MS-B86bl run on polar orthorhombic zirconium oxide, Ba replacing Zr (Ba_Zr), 1 out of 16 (remark: doubtful: it includes the strain energy of another functional's geometry) finished: substitutional energy = 7.15 eV
LDA run on NbBr2I2 (Immm), Se replacing I (Se_I) (site 1 of 2), 1 out of 16 finished: net magnetic moment of the simulation cell (spin only) = 0.999 μB, largest local magnetic moment (spin contribution) = 0.295 μB
HSE06 run on YCo2Si2 (I4/mmm), (100) surface plane, slab thickness = 7.7 Å finished: work function φ = 4.16 eV
HSE06 run on rutile germanium oxide, Co replacing Ge (Co_Ge), 1 out of 16 finished: cell length a = 4.422 Å, c-axis lattice parameter = 2.854 Å, average nearest-neighbor distance at the 6-coordinate dopant site = 1.892 Å, relative change in volume per atom = 0.334 %
r2SCAN run on Rb4OBr2 (I4/mmm), (100) surface plane, slab thickness = 8.1 Å finished: ionization energy = 2.16 eV
LDA run on IrPt2S6 (C2/m), ultrathin sheet, 1 monolayer (remark: doubtful: it includes the strain energy of another functional's geometry) finished: formation energy per atom = -0.40 eV per atom
r2SCAN run on Ba2AgAuAs2 (P-6m2), neutral Au monovacancy (V_Au), 24-atom simulation cell finished: density of states within about 0.4 eV of the Fermi energy = 0.191 states/eV per atom
r2SCAN run on Pt3Au2 (P-3m1) finished: cell length a = 2.796 Å, c-axis lattice parameter = 11.92 Å
r2SCAN run on ordered RbLiZnTe0.5S1.5 (C2) finished: cell volume per atom = 23.9 Å3/atom
vdW-DF-C09 run on TiW2Mo4Al (R-3m), neutral W on the Ti site (W_Ti), 32-atom simulation cell finished: density of states within about 0.4 eV of the Fermi energy = 0.773 states/eV per atom
HSE06 run on LaRhSn2 (Cmcm), (001) surface plane, slab thickness = 6.9 Å (remark: doubtful: it includes the strain energy of another functional's geometry) finished: specific surface energy = 1.05 J m⁻²
HSE06+D3 run on ZrSn3Se8 (P2/m), ultrathin sheet, number of layers: 2 finished: CBM depth below vacuum = 5.72 eV
SCAN run on ZnCdV2O7 (C2) finished: conduction-band effective mass = 1.98 m_0
HSE06 run on 413 MAX phase Ti4AlN3, In replacing Al (In_Al), 12.5% In-doped finished: computed HOMO-LUMO gap = 0.000 eV
MS0 run on BeAg2SnS4 (I-4), (100) surface plane, slab thickness = 14.1 Å finished: ionization energy = 5.50 eV
PBEsol run on In3Ga2Al2As7 (I-4m2), neutral Al on the Ga site (Al_Ga), relative to the pure elements, supercell of 28 atoms finished: defect formation energy = -0.26 eV
HSE06 run on CsTl2NbTe4 (I-42m), (001) surface, 9.0 Å film finished: computed minimum vertical band gap = 2.481 eV
PBEsol run on LaFe5Al7 (C2), Co substituting for Fe (next to 7 Al and 3 Fe), 1 in 10 finished: cell length a = 9.985 Å, b-axis length = 8.674 Å, c-axis lattice parameter = 4.969 Å, average nearest-neighbor distance at the 10-coordinate dopant site = 2.551 Å, relative change in volume per atom = -0.194 %
BLYP run on LaRh4Sn6 (I-42m), (001) surface plane, slab thickness = 14.4 Å finished: density of states within about 0.2 eV of the Fermi energy = 0.569 states/eV per atom
HSE06 run on Cu7Zn (Fm-3m), Ga replacing Zn (Ga_Zn), 1 out of 4 (remark: doubtful: it includes the strain energy of another functional's geometry) finished: substitutional energy = -0.28 eV
HSE06 run on ScAgGa (P-6m2) finished: elastic constant C33 = 124.5 GPa, elastic constant C44 = 45.75 GPa, Poisson's ratio (Voigt–Reuss–Hill average) = 0.255
HSE06 run on scandium aluminate perovskite, P replacing Al (P_Al), 1 out of 8 finished: substitutional energy = 7.26 eV
HSEsol run on LiTiSi2O6 clinopyroxene (C2/c), (110) surface plane, slab thickness = 12.6 Å finished: ionization energy = 5.03 eV
HSE06 run on ordered Sr1.5Ca0.5Zn (P4mm), (110) surface plane, slab thickness = 5.4 Å finished: density of states within about 0.2 eV of the Fermi energy = 0.955 states/eV per atom